First-principles data

formula & case & functional & remark & result \\
\hline
4-formula-unit SrTiO3 perovskite supercell with 1 La substituted for Sr and 1 Al for Ti & lowest-energy configuration found, (110) film under +2% biaxial strain, space group P1, pseudocubic axes with a ≤ b & LDA & not checked against measurements; functionals disagree on how polar it is; for one orientation of the dopants; omits the quantum motion that keeps real SrTiO3 non-polar; includes local shifts around the defects & mean Ti polar displacement ⟨ua⟩ 0.006 Å; mean Ti polar displacement ⟨ub⟩ 0.021 Å; average c-axis polar displacement of titanium atoms 0.007 Å \\
rutile-type TiO2 with 1 substitutional N on the O sublattice and 1 interstitial H per 16-formula-unit cell & lowest-energy arrangement identified, zero stress, space group Cm (No. 8), axes of the ideal rutile cell with a ≤ b & LDA & not checked against measurements; the rutile cell can't hold a distortion that may lower it; undoped rutile TiO2 comes out much too soft; includes local shifts around the defects & mean Ti polar displacement ⟨ua⟩ 0.033 Å; mean Ti polar displacement ⟨ub⟩ 0.020 Å; average c-axis polar displacement of titanium atoms 0.000 Å; ionic polarization P_ion (nominal charges) 8.0 μC/cm² \\
perovskite SrTiO3 with 4 Sr replaced by Ba in a supercell of 8 formula units & one quasi-random cell, (001) film at -1% biaxial strain, space group P42mc, pseudocubic axes a ≤ b & LDA & not checked against measurements; for one orientation of the dopants; omits the quantum motion that keeps real SrTiO3 non-polar; includes local shifts around the defects & mean Ti polar displacement ⟨ua⟩ 0.000 Å; mean Ti polar displacement ⟨ub⟩ 0.000 Å; average c-axis polar displacement of titanium atoms 0.111 Å \\
12-formula-unit anatase TiO2 cell containing 1 Sr_Ti and 1 oxygen vacancy (V_O) & stress-free P1 structure, lowest-energy arrangement identified, parent anatase axes, a ≤ b & LDA & not checked against measurements; the anatase cell is partly reconstructed; includes local shifts around the defects & mean Ti polar displacement ⟨ua⟩ 0.051 Å; mean Ti polar displacement ⟨ub⟩ 0.004 Å; average c-axis polar displacement of titanium atoms 0.039 Å; ionic polarization P_ion (nominal charges) 13.6 μC/cm² \\
TiO2:La (rutile, 2 La_Ti + 1 V_O in 16 f.u.) & lowest-energy configuration in the search, zero-stress geometry, symmetry P1, a ≤ b along the parent rutile axes & LDA & not checked against measurements; the rutile cell is partly reconstructed; the rutile cell can't hold a distortion that may lower it; undoped rutile TiO2 comes out much too soft; includes local shifts around the defects & mean Ti polar displacement ⟨ua⟩ 0.050 Å; mean Ti polar displacement ⟨ub⟩ 0.049 Å; average c-axis polar displacement of titanium atoms 0.040 Å \\
anatase TiO2 with 1 Y for Ti and 1 Cl for O in 8 formula units & lowest arrangement found, stress-free, space group P1, the ideal anatase cell's axes a ≤ b & LDA & not checked against measurements; functionals give different space groups; includes local shifts around the defects & mean Ti polar displacement ⟨ua⟩ 0.059 Å; mean Ti polar displacement ⟨ub⟩ 0.021 Å; average c-axis polar displacement of titanium atoms 0.018 Å \\